L12 Cu3Ag (Pm-3m)
functional: DFT-PBEsol
N(E) within ~0.2 eV of E$_F$: 0.279 states/eV per atom
G$_H$: 50.84 GPa
aggregate Young's modulus Y (VRH): 137.1 GPa
C$_{11}$: 186.5 GPa
C$_{12}$: 132.8 GPa
C$_{44}$: 77.82 GPa